When Fe substituting for Co (site 1 of 2) in Co3NiSi8 (P4/mmm) (1 in 12) is calculated with HSE06, the density of states N(E) averaged over approximately EF ± 0.4 eV is 0.231 states/eV per atom. When the neutral tellurium vacancy (V_Te) in Sb1 Sr4 Te3 (Pm-3m, #221) (supercell size: 32 atoms) is calculated with OFR2, the density of states N(E) averaged over approximately EF ± 0.4 eV is 0.449 states/eV per atom. When Ga1 Ni14 V1 (P4/mmm, #123) is calculated with N12, the density of states N(E) averaged over approximately EF ± 0.4 eV is 1.471 states/eV per atom, the spin polarization P close to the Fermi level is -27.87 % and the largest on-site spin moment is 0.531 μB. When a lithium dopant on a copper site (Li_Cu) in Cu1 In1 Pd2 (P4/mmm, #123) (1 out of 8) is calculated with r2SCAN, the density of states N(E) averaged over approximately EF ± 0.4 eV is 0.240 states/eV per atom.